TiO2 in non-crystalline form, reaction Ti-O + CH3OH → Ti-OCH3 + H-O of one molecule with one Ti-O bond, at one 1.97 Å bond picked as typical, with the attacked Ti bonded to 6 O, and the leaving O to 3 Ti at angles of 102° and 145° to the bond
functional: PBE0-D3(BJ) on r2SCAN+rVV10 geometries
remark: the same calculation in r2SCAN+rVV10 missed its lab check on reaction energies; a learned potential made the glass; other bonds change too; the search is unsure in glasses with a metal; the attacked bond doesn't fully break
energy change on reaction, starting from the free gas and the gas-free glass (negative when favoured): 2.50 eV

surface reaction H2(ad) → 2 H(ad) on Ir(111) with coadsorbed cyclopentadienyl at 2.5 nm⁻², 1.61 nm² cell
functional: r2SCAN+rVV10//rev-vdW-DF2
remark: the same calculation in rev-vdW-DF2 missed its lab check on clean surfaces' barriers; the saddle is mainly another motion than the bond's breaking; the clean surface's cell may differ in width; the clean surface's value is doubtful
transition-state energy relative to that on the clean surface, both referenced to the gas phase: 0.07 eV

amorphous 2:1:2 indium-gallium-zinc oxide, O atom (bonded to 1 In and 2 Zn at 1.94 to 2.08 Å), defect-free, quenched sample 7
functional: r2SCAN
remark: such values missed their lab check; a learned potential made the glass
oxygen-17 quadrupolar coupling C_Q: -2.95 MHz
quadrupole asymmetry parameter η: 0.56

SiO2 on Si0.75Ge0.25(001) strained to the silicon lattice, Si dangling bond (backed by two Si and one Ge, a model of the Pb1 centre) with added Cl near the interface, 1.0 Å into the Si0.75Ge0.25 from interface 1
functional: HISS
remark: one site in one model; shallow levels aren't counted; a lower structure may be missing; its depth differs with its charge
charge state with the lowest formation energy at every Fermi level in the Si0.75Ge0.25 gap: 0.00 e

normal Ge-O bond close to the Ge(001)/Al2O3 interface, 0.1 Å into the amorphous Al2O3 from interface 1, the upper (001) face of Ge against Al2O3, total charge 0, reaction: Ge-O + H2 → Ge-H + H-O
functional: HSE06
remark: one path at one site in one model; not checked against measurements
IS energy referenced to the separated reactants, neutral site and gas-phase H2: 0.17 eV
apparent reaction barrier measured from the isolated neutral site and gaseous H2: 0.83 eV
energy of the final state with respect to the neutral site plus free H2: 0.19 eV

hydroxylated (001) surface of monoclinic ZrO2 with 7.5 bridging OH groups per nm², surface O atom (bonded to 2 Zr, and to Al of the adsorbate; 0.2 Å below the adsorbate-free surface's top heavy atom) beside the adsorbed product of the step O-H* + AlCl3 → O-AlCl2* + HCl, coverage 0.93 per nm²
functional: HSE06 ΔSCF on r2SCAN+rVV10 geometries
remark: its lab check passed, but had no case like this; the product may have lower forms
O 1s BE (vs. E_vac of the adsorbate-free surface, one-point calibration to experiment): 535.55 eV
ΔBE(O 1s) vs. the substrate peak: 0.50 eV

rutile tin dioxide (P42/mnm, No. 136), manganese dopant on a tin site, charge +1, spin 2, about C2v symmetry
functional: r2SCAN on HSE06 geometries
total net spin on manganese atoms: 2.82 electrons
total net spin on oxygen atoms: 1.18 electrons
total net spin on tin atoms: 0.00 electrons

the gas-phase ligand exchange ZrF4 + GeH4 → ZrHF3 + GeH3F
functional: collision-limit rate theory on ωB97M-V//ωB97X-D3(BJ)
remark: not checked against measurements; no saddle was found, and the real rate may be far lower
log10 of an upper bound on the high-pressure-limit rate coefficient in cm³ molecule⁻¹ s⁻¹ at 100 °C: -31.1
log10 of an upper bound on the high-pressure-limit rate coefficient in cm³ molecule⁻¹ s⁻¹ at 200 °C: -26.2
log10 of an upper bound on the high-pressure-limit rate coefficient in cm³ molecule⁻¹ s⁻¹ at 300 °C: -23.0
log10 of an upper bound on the high-pressure-limit rate coefficient in cm³ molecule⁻¹ s⁻¹ at 400 °C: -20.8

α-AlF3(01-12), six-coordinated site, reaction AlBr2* + F* + SiBr4(g) → AlBr3* + SiFBr3(g) at a top Al atom (originally bonded to 6 F), 1.92 nm² cell
functional: HSE06-D3(BJ)//r2SCAN+rVV10
remark: not checked against measurements; a state may be metastable
reaction energy for uptake of the ligand: 1.13 eV

4H-SiC(0001), with one OH on each top Si atom, gain peak (mostly the O-H stretch of hydrogen-bonded OH bonded to Si; the 2nd highest in wavenumber of 3 such) in the infrared difference spectrum (after less before, reacting groups only, field normal to the surface, 20 cm-1 line width) of the step O-H* + HfCl4 → O-HfCl3* + HCl, 1.0 nm² cell
functional: r2SCAN+rVV10
remark: not checked against measurements; an idealized termination; the product may have lower forms
per-cell gain in infrared absorption intensity, given as that of one equally tall line: 230 km/mol

aqueous conversion of [Co(C3H4N2)2(OH)(H2O)3]⁺ (octahedral, quartet, ligand bound by 2 ring N, protonated at ring N ×2) to [Co(C3H3N2)(C3H4N2)(H2O)4]⁺ (octahedral, quartet, ligand bound by 2 ring N, protonated at ring N), balanced by liquid water; ligand, in any protonation state: pyrazole
functional: ωB97M-V/SMD//B3LYP-D4 with 12 explicit outer waters and a learned potential's vibrations
remark: not checked against measurements; unsure by about 10 kJ/mol
standard Gibbs energy change (ΔG°, 25 °C): 4.0 kJ/mol

Sc-doped orthorhombic Pbcn HfO2 with 6.25% of cation sites doped and charge-compensating O vacancies on 1.56% of O sites, clamped to the polar phase's (001) plane at 0% biaxial strain, in its own lowest orientation, one quasi-random Hf30Sc2O63 cell
functional: r2SCAN+rVV10
remark: not checked against measurements
ΔE relative to the polar Pca2_1 film: 94.8 meV per formula unit

amorphous In-Zn mixed oxide with a molar In-to-Zn ratio of 1:5, Zn atom (bonded to 2 O and 1 H; to 4 O without the defect; 1.73 Å from the defect) at interstitial H (charge -1; as H on metal; nearest metals Zn at 1.7 Å, Zn at 1.7 Å, Zn at 1.9 Å, Zn at 3.1 Å and Zn at 3.2 Å)
functional: HSE06 on r2SCAN geometries
remark: such values missed their lab check; a learned potential made the glass; usually not the lowest form at this charge
⁶⁷Zn quadrupolar coupling constant C_Q: 48.3 MHz

O_i point defect near the interface of a-HfO2 on a-InGa3Zn2O8, 1.0 Å into the amorphous InGa3Zn2O8 from interface 2, bonded to 1 Hf + 1 In + 2 O at charge +2, bonded to 2 Hf + 1 In at charge -2
functional: HISS
remark: one site in one model; a metastable level in HSE06; the defect moves or rebonds away from this site; not converged with the cell's size; the same calculation in HSE06 missed its lab check
trap energy E_T − E_V for the -1/-2 transition, with respect to the a-InGa3Zn2O8 valence band: 1.95 eV

alpha-aluminum oxide (R-3c, No. 167), gallium–vacancy defect pair (Ga_Al–V_O), charge +1, spin 1/2, about C1 symmetry
functional: HSE06
remark: this charge is never the stable one
total net spin on aluminum atoms: 0.31 electrons
total net spin on gallium atoms: 0.32 electrons
total net spin on oxygen atoms: 0.36 electrons

bare β-Si3N4(10-10), surface Si atom (bonded to 3 N, and to N of the adsorbate; 0.4 Å above the adsorbate-free surface's top heavy atom; Si-N 1.67 to 1.77 Å, Si-adsorbate N 1.81 Å) beside reacted Hf(NMe2)4 (split into C6H17HfN3 (on N and Si), H (on N) and C2H6N (on Si)), coverage 0.76 per nm²
functional: HSE06 ΔSCF on r2SCAN+rVV10 geometries
remark: its lab check passed, but had no case like this; other products may be lower
Si 2p3/2 BE (vs. E_vac of the adsorbate-free surface, one-point calibration to experiment): 108.52 eV
ΔBE(Si 2p3/2) vs. the substrate peak: 1.08 eV

β-ZrF4(-111) surface, ligand transfer F* + Al(CH3)3 → CH3* + AlF(CH3)2, which hands CH3 to a top Zr atom (originally bonded to 6 F), 1.80 nm² cell
functional: HSE06-D3(BJ)//r2SCAN+rVV10
remark: not checked against measurements
energy of adsorption before the reaction step (negative if bound): -0.75 eV
reaction energy at infinite separation of both reactants and products: 0.34 eV
reaction energy with products still adsorbed, relative to the separated reactants: -1.10 eV
energy of the desorbed gaseous product relative to its adsorbed state: 1.44 eV

amorphous 5:1:6 indium-gallium-zinc oxide, O atom (neighbours Zn at 1.90 Å (which has 3 O), Zn at 1.91 Å (3 O), Zn at 1.98 Å (5 O), In at 2.23 Å (5 O); 3.08 Å from the defect) at an O vacancy (charge +2; the missing O was bonded to 4 Zn; nearest metals Zn at 2.5 Å, Zn at 2.6 Å, Zn at 2.6 Å, Zn at 2.9 Å and Zn at 3.0 Å)
functional: HSE06 ΔSCF on r2SCAN geometries
remark: not checked against measurements; a learned potential made the glass; without the cell's charged background, about 0.2 eV higher per unit of positive charge
O 1s XPS binding energy shift vs. the mean over O atoms in the defect-free film: 0.61 eV

adsorbate-free wurtzite-structure ZnO(10-10), ordered monolayer of the carboxylic acid C13H10O2 (R-COOH → RCOO* + H*, R = biphenyl-4-yl, H* on a surface anion), 3.98 molecules per nm², 2 per cell
functional: BEEF-vdW on rev-vdW-DF2 geometries
remark: this kind of calculation missed its lab check; such changes were mostly too negative
work function change upon coating (vacuum level shift, no band bending): -1.17 eV

surface reaction cyclo[C(CH3)CH2CH2CH2CH2](ads) → cyclo[C(CH3)CH2CH2CH2CH](ads) + H(ads) on HfN(100) with mixed Hf/N termination
functional: r2SCAN+rVV10//rev-vdW-DF2
remark: not checked against measurements
reaction energy for separately adsorbed reactants and products: -0.05 eV

amorphous 10:1:1 indium-gallium-zinc oxide, O atom (bonded to 3 In; 2.82 Å from the defect) at an O vacancy (charge 0; the missing O was bonded to 4 In; nearest metals In at 1.5 Å, In at 1.9 Å, In at 2.4 Å, In at 2.6 Å and In at 3.7 Å)
functional: r2SCAN
remark: such values missed their lab check; a learned potential made the glass; includes a lasting rearrangement of the glass
oxygen-17 quadrupolar coupling C_Q: 4.17 MHz
quadrupole asymmetry parameter η: 0.47

polar orthorhombic (Pca21) ZrO2 with Sn on 6.25% of the cation sites, (111) film at 0% biaxial strain, one quasi-random Zr30Sn2O64 cell, uniform polarization reversal with the polar and spacer layers swapping roles
functional: LDA
remark: the same calculation in r2SCAN+rVV10 missed its lab check; real films switch at far lower fields
E_c,int from the path's maximum slope, forward direction: 10.3 MV/cm
intrinsic coercive field for backward switching, from the steepest slope of the energy path: 10.3 MV/cm

α-cristobalite SiO2(101) surface with a single-silanol density of 4.9 nm⁻², reaction O-AlMeCl* + OH → O-AlCl(OH)* + Me (ligand's substitution by a radical; following O-H* + AlMe2Cl → O-AlMeCl* + CH4; the grafted Al is bonded to one O and one OH of the surface), 1.63 nm² cell
functional: r2SCAN+rVV10
remark: the saddle may be that of another motion
Bader net atomic charge on the reacting Al atom, transition state: 2.53 e
Bader net atomic charge on the reacting C atom, transition state: -0.31 e
Bader net atomic charge on the reacting O atom, transition state: -1.31 e

ferroelectric o-phase (Pca21) Hf0.5Zr0.5O2 (001) layer between two grounded O-terminated IrO2 (100) contacts, 8 cation planes thick, ordered alloy, rutile IrO2 strained to fit the film, abrupt single-domain model, polarization counted from cubic fluorite, with 1/2 N added for each outermost cation at its top interface, polarized toward the top interface
functional: LDA on r2SCAN+rVV10 geometries
remark: not checked against measurements; the reference film became distorted at an interface
change in conduction band offset at the top electrode relative to the stoichiometric interface: 0.88 eV